Simulation summary

When (100) cleavage through a layer of substitutional Cu on Ti sites in NTi in Fm-3m (2.79 Cu per nm² or 1 per 4 primitive cells of the plane, neutral cell, cut between atomic planes 2.12 Å apart, with Ti and N outermost on both sides) is calculated with r²SCAN (remark: not checked against measurements), the change in the rigid work of separation per Cu atom (from the pure crystal's) is -0.51 eV, the peak traction (in rigid separation) is 29.1 GPa and the relative change in the peak traction (from the pure crystal's) is -9.1 %.